non-crystalline In-Ga oxide of metal composition In:Ga = 2:1, H atom (neighbours Ga at 1.59 Å (which has 3 O); nearest O at 2.61 and 2.66 Å) at an O vacancy holding two H (charge +2; as one H on metal and a hydroxyl; the missing O was bonded to 1 In and 2 Ga; nearest metals Ga at 2.0 Å, Ga at 2.1 Å, In at 2.4 Å, In at 3.0 Å and Ga at 3.7 Å); LAK on r2SCAN geometries (remark: such values missed their lab check, which had only other elements; a learned potential made the glass); quadrupole coupling C_Q of ²H 0.074 MHz; field-gradient asymmetry η 0.17
adsorbed W monomer on a pseudomorphic Nb double layer on Mo(110); RPBE (remark: the same calculation in r2SCAN+rVV10 missed its lab check on metal adatoms; the added element's arrangement is assumed); adsorption energy from the free atom (negative if bound) -5.085 eV
decomposition of surface-bound NHN to surface-bound N2 and hydrogen adatom on Pt(111); harmonic transition-state theory on rev-vdW-DF2 (remark: this method missed its lab check on barriers; the saddle is mainly another motion than the bond's breaking); log10 of the forward rate constant in s⁻¹ (200 °C) 6.1; log10 of the forward rate constant in s⁻¹ (300 °C) 7.5; log10 of the forward rate constant in s⁻¹ (400 °C) 8.4; log10 of the backward rate constant in s⁻¹ (300 °C, per site at unit coverages) -3.7
additional nickel atom in the amorphous La2Si2O7 matrix, q = -1, midgap Fermi level, mean over the most stable site in each supercell; HSE06 on r2SCAN geometries (remark: not checked against measurements; a learned potential made the glass); solution energy (against a free Ni atom) -0.14 eV
bare GaAs (001) slab with a c(4×4)β surface reconstruction, reaction Bi(CH3)3(g) → Bi(CH3)2* + CH3* (dissociative adsorption) at the two atoms of one dimer (bare As and bare As), middle dimer in its block, cell area 1.28 nm²; transition-state theory on HSE06-D3(BJ)//r2SCAN+rVV10 (remark: r2SCAN+rVV10 missed its lab check on barriers); log10 of the rate of crossing the barrier in s⁻¹ (from the gas at 1 Torr, per free site, 400 °C) -8.6; log10 of the rate of crossing the barrier in s⁻¹ (from the gas at 1 Torr, per free site, 550 °C) -6.6; log10 of the rate of crossing the barrier in s⁻¹ (from the gas at 1 Torr, per free site, 700 °C) -5.2; log10 of the rate constant of crossing the barrier in s⁻¹ (from the adsorbed state, 400 °C) -1.7; log10 of the rate constant of crossing the barrier in s⁻¹ (from the adsorbed state, 550 °C) 1.0; log10 of the rate constant of crossing the barrier in s⁻¹ (from the adsorbed state, 700 °C) 2.9
O3 adsorbate on Ge(110) with a complete Ge–H termination layer, not dissociated, surface concentration 0.74E14 cm-2; r2SCAN+rVV10 (remark: the gap nearly closes, so it's sensitive to the cell and method; at best metastable, as a reacted form is lower in r2SCAN+rVV10); deformation energy of the surface 0.03 eV; deformation energy of the adsorbate 0.04 eV; interaction energy of the deformed adsorbate and surface -0.46 eV; nonlocal dispersion term of the adsorption energy -0.12 eV; zero-point energy change on adsorption 0.02 eV; highest harmonic wavenumber of the adsorbate 1112 cm-1
reaction Al(MeCp)Cl2* → Al(MeCp)Cl* + Cl* on Al-terminated D023-ZrAl3(110); rev-vdW-DF2 (remark: this method puts whole depositions too far uphill); reaction energy (each species adsorbed separately) -0.01 eV
hydroxylated α-cristobalite SiO2(101) (single silanols, 4.9 OH/nm²), band of the antisymmetric Mo-Cl stretch of Cl bonded to Mo (mixed with the skeletal bend at Mo bonded to two Cl, N and two O; one mode per cell) at the reacting site after the step O-MoOCl3* + NH3 → O-MoOCl2(NH2)* + HCl (earlier: MoOCl4 binds at O-H and loses Cl as HCl), cell covering 1.6 square nanometres; r2SCAN+rVV10 (remark: the product may have lower forms; less sure, as it couples to atoms that were held); share of the named motion in the band 40 %
diamond cubic Si (space group Fd-3m, No. 227), defect pair of a Pt substitutional and a Te substitutional (PtSi–TeSi), charge +1, spin 1/2, about Cs symmetry, nucleus: Si with 4 Si at 2.34 to 2.36 Å, 5.92 Å from the atom with the most spin; hybrid DFT (HSE06); net spin on the atom (in its Voronoi cell) 0.015 electrons; net s spin on the atom (in its PAW sphere) 0.001 electrons; net p spin on the atom (in its PAW sphere) 0.006 electrons
the gas-phase oxidative addition Ru(C6H6) + CH4 → RuH(C6H6)(CH3); ωB97X-D3(BJ) (ωB97X-V for some structures) (remark: spin-contaminated); transition-state entropy at 298 K and 1 bar (relative to the separated reactants, singlet path, step 2 of 2) -127.1 J/(mol K); zero-point contribution to the transition-state enthalpy (relative to the separated reactants, singlet path, step 2 of 2) -1.9 kJ/mol
the reaction AlCpCl* → AlCl* + (Cp)* on Al-terminated Ni2Al3(10-11); harmonic transition-state theory on r2SCAN+rVV10//rev-vdW-DF2 (remark: the same calculation in rev-vdW-DF2 missed its lab check on barriers; the saddle has no imaginary mode on a rigid slab); log10 of the forward rate constant in s⁻¹ (200 °C) 7.8; log10 of the forward rate constant in s⁻¹ (300 °C) 8.9; log10 of the forward rate constant in s⁻¹ (400 °C) 9.7; log10 of the backward rate constant in s⁻¹ (300 °C, per site at unit coverages) 3.2
entrance-channel complex of the gas-phase HfCl4 + CH3SH → Hf(CH3S)Cl3 + HCl protolysis, multiplicity = 1; ωB97X-D3(BJ); entropy at 298 K and 1 bar relative to the separated reactants -144.4 J/(mol K); total Hirshfeld charge on the first reactant's atoms -0.24 e
bare Cu(111), surface Cu atom (bonded to 9 Cu, and to C of the adsorbate; 0.1 Å above the adsorbate-free surface's top heavy atom; one of 3 alike) beside the adsorbed product of the step Pt(MeCp)Me3 → Pt(MeCp)Me2* + Me*, coverage 1.14 per nm²; r2SCAN on r2SCAN+rVV10 geometries (remark: the product may have lower forms); Bader charge of Cu (ground state) 0.11 e; Bader charge of Cu (with the core hole, counting its charge) 0.61 e; range of the initial-state Cu 2p3/2 shifts over the like atoms (highest less lowest) 0.06 eV
F-covered monoclinic HfO2(-111), 18.3 F atoms/nm², ligand transfer F* + CF3COOH → CF3COO* + HF, which hands CF3COO to a top Hf atom (originally bonded to 5 F and 3 O), simulation cell with a 1.31 nm² cross-section parallel to the surface; ωB97M-V//r2SCAN+rVV10 (remark: not checked against measurements; the starting site has a lower form; the surface is metastable, as it has a lower form); adsorption energy before reaction (negative if bound) -1.21 eV
an extra B atom in amorphous Ta4N5, in one cell, at the most stable site, with nearby atoms N 1.46, Ta 2.15, Ta 2.22, Ta 2.29, Ta 2.30 Å away, without zero-point energy; DFT (r2SCAN) (remark: not checked against measurements; a learned potential made the glass); solution energy at the most stable site (per atom, from α-rhombohedral B) -0.58 eV
HfZrO4 (space group Pc, No. 7), defect pair of Al substituting for Zr and W substituting for Hf (AlZr–WHf), polar orthorhombic phase, Hf and Zr in alternate (001) planes, charge 0, spin 1/2, about C1 symmetry, nucleus: Al with 5 O at 1.81 to 2.06 Å, part of the defect, 3.86 Å from the atom with the most spin; DD-PBE0 on HSE06 geometries (remark: the isotropic part lacks core polarization); isotropic ²⁷Al hyperfine coupling a 0.20 MHz; axial ²⁷Al hyperfine coupling b (A∥ = a + 2b) 0.34 MHz
the reaction CH2NC* → CH2* + CN* on Si/Ti-terminated C54-TiSi2(131) (axes a < b < c); optB88-vdW//rev-vdW-DF2 (remark: the same calculation in rev-vdW-DF2 missed its lab check); activation barrier from the adsorbed reactant 1.00 eV
amorphous In-Ga-Zn oxide (In:Ga:Zn = 1:1:4), Zn atom (with a share of the trapped electrons; neighbours O at 2.04, 2.07 and 2.11 Å; nearest metal Zn at 2.67 Å; 1.57 Å from the defect) at an O vacancy with one H 3.4 Å away (charge -1; as H on metal; the missing O was bonded to 1 Ga and 2 Zn; the metals nearest to the vacant site are Zn at 1.6 Å, Zn at 1.7 Å, Zn at 2.1 Å, Zn at 2.2 Å and Zn at 3.3 Å); r2SCAN ΔSCF (remark: not checked against measurements; a learned potential made the glass; it may ionize in a larger cell; metals trap two of the electrons, and in HSE06 such forms are almost never as stable as charge +1; includes a lasting rearrangement of the glass; without the cell's charged background, about 0.2 eV higher per unit of positive charge); core-level Zn 2p binding-energy shift (relative to its element's mean in the defect-free film) -0.01 eV
β-Si3N4(0001) functionalized with 6.0 NH2 and 6.0 NH per square nanometer, reaction N-H* + Ti(C5Me5)(OMe)3 → N-Ti(C5Me5)(OMe)2* + MeOH (first ligand exchange), calculated in a cell of 1.50 square nanometers; transition-state theory on HSE06-D3(BJ)//r2SCAN+rVV10 with a ωB97M-V cluster correction (remark: r2SCAN+rVV10 missed its lab check on barriers); log10 of the rate constant of crossing the barrier in s⁻¹ (from the adsorbed state, 100 °C) -6.4; log10 of the rate constant of crossing the barrier in s⁻¹ (from the adsorbed state, 200 °C) -2.6; log10 of the rate constant of crossing the barrier in s⁻¹ (from the adsorbed state, 300 °C) -0.1; log10 of the rate constant of crossing the barrier in s⁻¹ (from the adsorbed state, 400 °C) 1.6
Re(0001) with 3.8 Br per nm² on its terrace, etch step *ReBr3 + *Br → ReBr4(g) (the Re is an adatom, and takes Br from the terrace), 1.05 nm² cell; r2SCAN+rVV10 (remark: not checked against measurements; other bonds change too; the open-shell product is less sure); overall barrier (largest rise from any state to a later one, desorption included) 6.74 eV
gaseous MnCp(CO)(SMe2), name: carbonyl(cyclopentadienyl)(dimethyl sulfide)manganese; B2GP-PLYP-D3(BJ)//ωB97X-D3(BJ) (remark: the singlet is spin-contaminated, so the true gap is probably about twice this; spin-contaminated); electronic energy of the singlet relative to the triplet 0.06 eV
Ti2N (space group P42/mnm, No. 136), Cd substituting for N (CdN); RPBE on r2SCAN geometries (remark: not checked against measurements); solution energy (against bulk Cd and N2) 8.96 eV
an O vacancy in amorphous In-Sn-Zn oxide (In:Sn:Zn = 4:1:1); DFT (r2SCAN) (remark: a learned potential made the glass; probably too shallow; leaves out levels buried in the valence band; some of its traps are shallow in r2SCAN, and may ionise in a larger cell); standard deviation over sites of the filled Kohn-Sham defect level (charge 0) 0.30 eV
conversion of adsorbed Rh(acac)3 into adsorbed Rh(acac)2 plus adsorbed acac on Rh(211) covered beforehand with 0.6 CH3 per nm², 1.78 nm² cell, acac: acetylacetonate; r2SCAN+rVV10//rev-vdW-DF2 (remark: the same calculation in rev-vdW-DF2 missed its lab check on clean surfaces' barriers; the energy of spin polarization is rev-vdW-DF2's; DFT didn't follow the whole path; the slab's lower magnetic state isn't used); activation barrier from the adsorbed reactant 0.88 eV